{"formula": "nitrogen substituting for oxygen in amorphous InGaZnO4 with a low density of 5.24 g/cm³", "case": "at an O site originally bonded to Zn at 1.99 Å, Zn at 2.00 Å, In at 2.05 Å, In at 2.16 Å", "xc": "HISS", "remark": "a learned potential made the glass; not checked against measurements, and a related check on crystals missed; a single hole may be bound too weakly; one site in one model", "trap depth Ec − Et (1+/0) [eV]": 1.17, "trap depth Ec − Et (0/1−) [eV]": 1.48, "trap level Et − Ev (1+/0) [eV]": 2.12, "trap level Et − Ev (0/1−) [eV]": 1.81}